formula, space group, system, method, Seebeck coefficient at 300 K (doping 1e+18 per cm³) [μV/K], Seebeck coefficient at 300 K (doping 1e+19 per cm³) [μV/K], Seebeck coefficient at 300 K (doping 1e+20 per cm³) [μV/K], Seebeck coefficient at 300 K (doping 1e+21 per cm³) [μV/K]
Bi2SiO5 (bismuth metasilicate), "C2/c, #15", electrons, r²SCAN + spin-orbit coupling, -596, -398, -208, -55
cubic barium metatitanate, "Pm-3m, #221", electrons, HSE06 + spin-orbit coupling, -601, -404, -218, -80